Formula & System & Functional & Remark & Result \\
\hline
non-crystalline In-Ga oxide of metal composition In:Ga = 2:1 & In atom (bonded to 6 O; 3.98 Å from the defect) at an O vacancy holding one H (charge +1; as H on metal; the missing O was bonded to 1 In and 2 Ga; nearest metals Ga at 2.1 Å, Ga at 2.5 Å, In at 3.1 Å, Ga at 3.2 Å and Ga at 3.6 Å) & LAK on r2SCAN geometries & such values missed their lab check, which had only other elements; a learned potential made the glass & quadrupole coupling C_Q of ¹¹⁵In 122 MHz \\
amorphous In-Ga-Zn-O (In:Ga:Zn = 2:1:2) & O atom (bonded to 3 In and 1 Zn at 2.01 to 2.20 Å), defect-free quenched configuration #2 & r2SCAN with semicore states & such values missed their lab check; a learned potential made the glass & quadrupole coupling C_Q of ¹⁷O 0.78 MHz \\